First-principles data

At the r2SCAN ΔSCF on r2SCAN+rVV10 geometries level, a surface Hf atom (bonded to 6 O, and to N of the adsorbate; 1.5 Å below the adsorbate-free surface's top heavy atom) beside reacted Al(NMe2)3 (turned into C6H19AlN3 (with H from the slab, on Hf and O)) on amorphous HfO₂ with a surface OH density of 6.7 nm⁻² (at a coverage of 0.84/nm²) (remark: its lab check passed, but had no case like this; one small patch, and a learned potential made the glass; its calibration, in a metal, may not carry over; other products may be lower; less sure for a transition metal in a compound) shows a Hf 4f7/2 binding energy (referenced to the vacuum level of the adsorbate-free surface, calibrated to one measured line) of 21.11 eV.